First-principles data

Task: estimate the HSE06 result for NaCuPaS₃ [Cmcm, No. 63].
Answer: theoretical least direct gap 2.05 eV